Simulation summary

Rh6ZnGaSn4 in P6/mmm, #191 by BLYP+SOC => density of states within about 0.4 eV of the Fermi level 0.633 states/eV per atom
HfSnZrSe5Te in Cm, #8 by vdW-DF-cx => density of states within about 0.4 eV of the Fermi level 0.268 states/eV per atom, energy of mixing from Hf2ZrSe5Te and Sn2ZrSe5Te in the Cm structure 16.51 meV/atom
LaLu2Cu in P4mm, #99 by HSE06 => density of states within about 0.4 eV of the Fermi level 1.017 states/eV per atom
Ca2NiPd in Immm, #71 by HSE06 => density of states within about 0.4 eV of the Fermi level 0.340 states/eV per atom
Sc2PdLi in Immm, #71 by r2SCAN => density of states within about 0.4 eV of the Fermi level 0.756 states/eV per atom, highest zone-centre vibration of the computed cell 379.7 cm⁻¹
Zr3ScAu4 in I4mm, #107 by PBEsol => density of states within about 0.4 eV of the Fermi level 0.676 states/eV per atom, shear modulus (Hill average) 57.82 GPa, Young's modulus (Hill average) 151.3 GPa, highest zone-centre vibration of the computed cell 236.6 cm⁻¹, Poisson's ratio (Hill average) 0.309, longitudinal speed of sound in a polycrystal 4.186 km/s
In2GaNSb2 in P-4m2, #115 by r²SCAN+rVV10+SOC => density of states within about 0.4 eV of the Fermi level 0.214 states/eV per atom
SrCoIn2 in Cmcm, #63 by r²SCAN+rVV10 => density of states within about 0.4 eV of the Fermi level 0.857 states/eV per atom
CaCu2In in Pmma, #51 by HSE06 => density of states within about 0.4 eV of the Fermi level 0.327 states/eV per atom
TiAg2Au in Fmmm, #69 by r2SCAN => density of states within about 0.4 eV of the Fermi level 0.648 states/eV per atom, spin polarisation near the Fermi level 44.17 %, highest zone-centre vibration of the computed cell 212.9 cm⁻¹, largest spin moment on one atom 1.083 μB
LaYCoNiSe6 in R3 by AM05 => density of states within about 0.4 eV of the Fermi level 0.600 states/eV per atom, energy of mixing from La2CoNiSe6 and Y2CoNiSe6 in the R-3 structure 9.829 meV/atom
W3Ta in R-3m, #166, in the W3Fe lattice by revTPSS => density of states within about 0.4 eV of the Fermi level 0.363 states/eV per atom